Calculations on a Si atom (bonded to 1 H at 1.49 Å and 3 Si at 2.35 to 2.38 Å; 4.2 Å from the defect's centre; 0.9 Å into the Si from the interface) at interstitial H (charge +1; 0.1 Å into the amorphous SiO2 from the interface) in a stack of SiO₂ on (110) silicon with HSE06 ΔSCF (remark: atoms' shifts narrowly missed their lab check; one small model of the interface; atoms move off their sites; the frozen core made Si's shifts 12% too large in test molecules) yield a binding-energy shift of the Si 2p photoemission line from its mean position in the defect-free Si interior of 0.46 eV.

Calculations on a Si atom (bonded to 4 C at 1.86 to 1.89 Å; 2.6 Å from the defect's centre; 4.7 Å into the 4H-SiC from the interface) at interstitial H (charge +1; 2.9 Å into the 4H-SiC from the interface) in a stack of SiO2 on 4H-SiC(1-100) with PBEsol ΔSCF on HSE06 geometries (remark: atoms' shifts narrowly missed their lab check; one small model of the interface; the frozen core made Si's shifts 12% too large in test molecules) yield a ΔE_B(Si 2p) relative to the mean E_B inside the 4H-SiC without the defect of 0.38 eV, an initial-state (IS) core-level shift ΔE_IS of Si 2p, with the mean binding energy inside defect-free 4H-SiC taken as zero of 0.35 eV and a Si 2p CLS, final-state part (ref. mean line inside defect-free 4H-SiC) of 0.03 eV.

Calculations on a Si atom (bonded to 3 Si at 2.35 to 2.39 Å; 2.1 Å from the defect's centre; 3.0 Å into the Si0.75Ge0.25 from the Si0.75Ge0.25/SiO2 interface at the channel's upper face) at a Si vacancy (charge -2; 1.7 Å into the Si0.75Ge0.25 from the Si0.75Ge0.25/SiO2 interface at the channel's upper face) in a stack of HfO2/SiO2 on Si0.75Ge0.25(001) strained to Si with HSE06 ΔSCF (remark: atoms' shifts narrowly missed their lab check; one small model of the interface; the alloy is an ordered stand-in; atoms move off their sites; the frozen core made Si's shifts 12% too large in test molecules) yield a ΔBE (Si 2p, same atom, with defect minus without) of -1.64 eV.

With r2SCAN ΔSCF on HSE06 geometries, we obtain for a Si atom (bonded to 3 O at 1.66 to 1.70 Å and 1 Zr at 2.88 Å; 1.4 Å from the defect's centre; 0.9 Å into the amorphous SiO2 from the interface) at an O vacancy (charge 0; 0.3 Å into the amorphous Hf0.5Zr0.5O2 from the interface) in a stack of a-Hf₀.₅Zr₀.₅O₂ on a-SiO₂ (remark: atoms' shifts narrowly missed their lab check; one small model of the interface; the frozen core made Si's shifts 12% too large in test molecules) a ΔBE (Si 2p, same atom, with defect minus without) of -1.44 eV.

Calculations on the (Al_Si + Cᵢ) complex in 4H-SiC (space group P6₃mc, #186) (4H polytype, charge -1, on the Si site with 4 C at 1.88 to 1.89 Å and the C site with 4 Si at 1.88 to 1.90 Å, atom: Si with 5 C at 1.85 to 1.93 Å, 1.9 Å from the defect) with r2SCAN ΔSCF (remark: such values missed their lab check; the frozen core may make Si's shifts 10 to 20% too large) yield a Si 2p binding energy shift with respect to the corresponding site in the pristine bulk of -0.60 eV, a Si 2p BE shift referenced to the mean over Si sites in the pristine host of -0.58 eV, an initial-state Si 2p binding-energy shift with respect to the corresponding site in the pristine crystal of -0.54 eV and a ΔE_B(Si 2p) due to final-state effects (vs. the same site in the pristine host) of -0.06 eV.